HfBaTe3 in No. 62 by r²SCAN+rVV10 → ρ 6.96 g/cc, E_hull (compound itself excluded from the hull) -1 meV per atom, cohesion energy 4.71 eV/atom
CuMn2CrO6 in C2/m by r²SCAN+U → ρ 4.33 g/cc, E_hull (compound itself excluded from the hull) 72 meV per atom
VAuO3 in No. 74 by r²SCAN → ρ 5.86 g/cc, E_hull (compound itself excluded from the hull) 82 meV per atom, cohesion energy 5.00 eV/atom
Ga3Co4Ni4CuO16 in No. 115 by r²SCAN → ρ 6.20 g/cc, E_hull (compound itself excluded from the hull) 11 meV per atom, cohesion energy 4.86 eV/atom, density of states at the Fermi level 0.15 per eV per atom
SnOHF in No. 19 by r²SCAN+rVV10 → ρ 4.64 g/cc, E_hull (compound itself excluded from the hull) 26 meV per atom, cohesion energy 4.04 eV/atom
Sc2Co3Ga in P63/mmc by r²SCAN → ρ 6.40 g/cc, E_hull (compound itself excluded from the hull) 14 meV per atom, cohesion energy 4.58 eV/atom, density of states at the Fermi level 0.77 per eV per atom
LiMg7GeV15O32 in Cm by r²SCAN+U → ρ 4.26 g/cc, E_hull (compound itself excluded from the hull) 11 meV per atom
Ga2Ni3Ge in No. 187 by r²SCAN → ρ 7.77 g/cc, cohesion energy 4.29 eV/atom, density of states at the Fermi level 0.498 per eV per atom
Ge3I4Br2 in No. 12 by r²SCAN+D4 → ρ 4.73 g/cc, E_hull (compound itself excluded from the hull) 14 meV per atom
Mo2Ta2Mg3Si2N10 in No. 164, without spin polarization by r²SCAN → ρ 7.03 g/cc, cohesion energy 5.85 eV/atom, density of states at the Fermi level 0.273 per eV per atom
W4SiTe8 in No. 216 by r²SCAN+rVV10 → ρ 9.26 g/cc, E_hull (compound itself excluded from the hull) 118 meV per atom, cohesion energy 4.51 eV/atom, density of states at the Fermi level 0.22 per eV per atom
Pd8Rh9Mn4Mg12Ca2 in No. 164 by r²SCAN → ρ 6.92 g/cc, E_hull (compound itself excluded from the hull) 28 meV per atom, cohesion energy 3.98 eV/atom, density of states at the Fermi level 0.35 per eV per atom